monoclinic CuGaAsCl (Cc, monoclinic); DFT-PBE; bulk modulus B_0: 24 GPa
orthorhombic ordered Ge0.3Si0.7 (Imm2, orthorhombic); GFN1-xTB (tight binding); bulk modulus B_0: 81 GPa
ScInN2 (P2/m); PET-MAD-S 1.6 (machine-learned potential); bulk modulus B_0: 193 GPa
monoclinic Co3NiSiGe (Pm, monoclinic); MACE-MPA-0 (machine-learned potential); bulk modulus B_0: 207 GPa